Computed values

low-density non-crystalline InGaZnO<sub>4</sub> (mass density 5.53 g/cm³), In atom (bonded to 5 O; 3.93 Å from the defect) at an O vacancy holding one H (charge -1; as H on metal; the missing O was bonded to 3 In and 1 Ga; nearest metals Zn at 1.4 Å, In at 1.8 Å, In at 2.3 Å, Ga at 3.0 Å and Ga at 3.5 Å) / r²SCAN (remark: such values missed their lab check, which had only other elements; a learned potential made the glass; metals trap two of the electrons, and in HSE06 such forms are almost never as stable as charge +1; includes a lasting rearrangement of the glass) / ¹¹⁵In NQCC (C_Q): 141 MHz / quadrupole asymmetry parameter η: 0.85